Calculated properties

- low-cristobalite SiO2 (101) facet terminated by single silanols at 4.9/nm², N atom (in C16H41HfN4; bonded to H, 2 C and Hf; donating an H bond to O) of reacted Hf(NEt2)4 (turned into C16H41HfN4 (with H from the slab, on O)), adsorbed at an areal density of 0.61/nm²: PBEsol ΔSCF on r2SCAN+rVV10 geometries (remark: not checked against measurements; other products may be lower) core-level N 1s binding-energy shift (relative to N bonded to 2 C and Hf in gaseous Hf(NEt2)4) 2.05 eV